Ti vacancy in a stack of monoclinic ZrO2(010) between TiN(001) electrodes, electrode plane in contact with the oxide, interface 1, first shell of 5 N + 1 O, defect coverage 9.2×10¹³ cm⁻² | HSE06 (remark: one site in one model; includes a wider rearrangement of the stack; a hybrid's energy for a metal is a doubtful reference; not checked against measurements) | formation energy at the electrode's Fermi level (against hcp Ti) 4.04 eV
interstitial H in a stack of orthorhombic Hf0.5Zr0.5O2 between W(001) electrodes with 6.0 more O per nm², 8.5 Å from the electrode's outer plane at interface 2, in the orthorhombic Hf0.5Zr0.5O2, 7.5×10¹³ per cm² | HSE06 (remark: one site in one model; only one void was searched; not checked against measurements) | defect formation energy at the electrode Fermi level, referenced to H₂ molecules 0.89 eV